First-principles data

Sn3GeS4Se4, As substituting for S (site 3 of 4) in a sheet, 1 in 12 | DFT-r2SCAN | work function: 6.28 eV
Ti5Ni7 in P-3m1 | MEAM (force field) | volume: 13.0 Å³/atom